Calculated properties

Calculations on the (010) surface plane of Al$_3$As$_3$GaIn$_2$P$_3$ in Cm, no. 8 (film thickness 12.1 Å) with hybrid DFT (HSE06) yield an electron affinity of 3.8 eV.